Computed values

the intermediate in the aqueous oxidation of the Si-H bond of SiF3-H by H2O2 with HF, 3 further explicit waters, etchant at 1 mol/L, its parts already together, multistep oxidation; at this point: adduct / B3LYP-D4/C-PCM / Si-H distance (bond to the leaving group) 1.476 Å / Si-O distance (new bond) 1.812 Å / angle between the new bond and the bond to the leaving group 82 degrees
Ta at the coincidence interface of Ru(0001) with two sheets of graphene, one solute atom per 0.82 nm², matched at 13:16 surface cells, rotated by 13.9°, graphene strained by -1% and -1% / r2SCAN+rVV10 (remark: the same calculation in r2SCAN missed its lab check; an idealized interface, with no sites tried inside the graphene) / Rice-Wang change in the work of separation per solute atom (negative if embrittling) (solute on the Ru fracture surface) 0.08 eV / change in the work of separation per area (solute on the Ru fracture surface) 0.02 J/m²
Al2 Au1 in Fm-3m, vacant aluminum site neighboring interstitial nitrogen / RPBE + defect scattering theory (remark: not checked against measurements; spin-orbit coupling would change it; only metastable, as the same atoms are lower as a pair) / residual resistivity in the dilute limit 22.0 μΩ cm per at.%
Ag3 Sn1 in Pmmn, D0a, axes ordered b < c < a, [100] tension with all other stress components relaxed to zero / DFT (r2SCAN) / distance between the Ag-Ag neighbours that the load stretches most (at 9.3% tensile strain) 3.298 Å / distance between the Ag-Ag neighbours that the load stretches most (at 10% tensile strain) 3.323 Å / distance between the Ag-Ag neighbours that the load stretches most (at 12.5% tensile strain) 3.399 Å
wurtzite AlN with Mg on 8.33% of the cation sites and Zr on 8.33% of the cation sites, (0001) film at -3% biaxial strain, one quasi-random Al40Mg4Zr4N48 cell, lowest unconstrained path found for polarization reversal in 48 formula units / DFT (LDA) (remark: not checked against measurements) / switching barrier 92.1 meV per formula unit
α-cristobalite SiO2(101) slab with a surface F density of 4.9 atoms/nm², N atom (bonded to 2 C and Hf, and to Si of the surface) of intact adsorbed Hf(NEtMe)4, coverage = 0.61/nm2 / r2SCAN on r2SCAN+rVV10 geometries / Bader charge of N (ground state) -1.44 e / Bader charge of N (with the core hole, counting its charge) -1.29 e / adsorbate's gain of Bader electrons with the core hole (which overstates the charge transfer) 0.16
gas-phase dissociative ionization e⁻ + W(CO)5(thf) → W(CO)4(thf) + CO⁺ + 2 e⁻, thf: tetrahydrofuran / r2SCAN-D4//ωB97X-D3(BJ) (remark: not checked against measurements) / thermochemical threshold energy at 0 K 15.64 eV
Ge, substitutional sulfur impurity neighboring a substitutional boron impurity, at the measured lattice, charge 0, spin 1/2, about Cs symmetry, nucleus: Ge with 4 Ge at 2.42 to 2.44 Å, 2.42 Å from the atom with the most spin / PBEsol on HSE06 geometries (remark: rough, as it's sensitive to the k-mesh; the isotropic part lacks core polarization) / isotropic ⁷³Ge hyperfine coupling a 1.03 MHz / axial ⁷³Ge hyperfine coupling b (A∥ = a + 2b) -1.25 MHz